{"formula": "an isolated pair of neutral Cr and Co atoms", "case": "lowest electronic state found, relative to the separate atoms", "xc": "scalar-relativistic CCSD(T)", "remark": "not checked against measurements; less sure, as one determinant describes the pair poorly", "interaction energy (1.5 Å apart) [eV]": 3.299, "interaction energy (1.6 Å apart) [eV]": 1.873, "interaction energy (1.8 Å apart) [eV]": 0.595, "interaction energy (2 Å apart) [eV]": -0.251}
{"formula": "an isolated pair of neutral I and Os atoms", "case": "lowest electronic state found, relative to the separate atoms", "xc": "scalar-relativistic LDA", "remark": "not checked against measurements", "interaction energy (0.4 Å apart) [eV]": 8592.3, "interaction energy (0.45 Å apart) [eV]": 5962.4, "interaction energy (0.5 Å apart) [eV]": 4283.4, "interaction energy (0.6 Å apart) [eV]": 2370.9, "interaction energy (0.7 Å apart) [eV]": 1363.4, "interaction energy (0.8 Å apart) [eV]": 807.2}
{"formula": "an isolated pair of neutral Sc and Fe atoms", "case": "lowest electronic state found, relative to the separate atoms", "xc": "scalar-relativistic LDA", "remark": "not checked against measurements", "interaction energy (0.2 Å apart) [eV]": 10205.6, "interaction energy (0.25 Å apart) [eV]": 6302.6, "interaction energy (0.3 Å apart) [eV]": 4038.5, "interaction energy (0.35 Å apart) [eV]": 2700.5, "interaction energy (0.4 Å apart) [eV]": 1886.3, "interaction energy (0.45 Å apart) [eV]": 1370.9}
{"formula": "single gas-phase pair of neutral Si and Tc atoms", "case": "lowest state found, E(AB) − E(A) − E(B)", "xc": "scalar-relativistic CCSD(T)", "remark": "not checked against measurements", "interaction energy (1.8 Å apart) [eV]": -1.290, "interaction energy (2 Å apart) [eV]": -2.843}
{"formula": "single gas-phase pair of neutral Zn and In atoms", "case": "lowest state found, E(AB) − E(A) − E(B)", "xc": "scalar-relativistic PBE0", "remark": "not checked against measurements", "interaction energy (1.3 Å apart) [eV]": 43.15, "interaction energy (1.4 Å apart) [eV]": 28.24, "interaction energy (1.5 Å apart) [eV]": 18.76, "interaction energy (1.6 Å apart) [eV]": 12.40, "interaction energy (1.8 Å apart) [eV]": 5.377, "interaction energy (2 Å apart) [eV]": 2.175}
{"formula": "single gas-phase pair of neutral Cs and Hf atoms", "case": "lowest state found, E(AB) − E(A) − E(B)", "xc": "scalar-relativistic r²SCAN", "remark": "not checked against measurements", "interaction energy (0.9 Å apart) [eV]": 479.6, "interaction energy (1 Å apart) [eV]": 310.0, "interaction energy (1.1 Å apart) [eV]": 204.5}
{"formula": "single gas-phase pair of neutral Co and Pb atoms", "case": "lowest state found, E(AB) − E(A) − E(B)", "xc": "scalar-relativistic MP2", "remark": "not checked against measurements; lacks spin-orbit coupling, which matters here; less sure, as one determinant describes the pair poorly; far from CCSD(T), as second order isn't enough", "interaction energy (1.8 Å apart) [eV]": 0.528}
{"formula": "single gas-phase pair of neutral Ni and Sn atoms", "case": "lowest state found, E(AB) − E(A) − E(B)", "xc": "scalar-relativistic ωB97M-V", "remark": "not checked against measurements", "interaction energy (2.2 Å apart) [eV]": -1.598}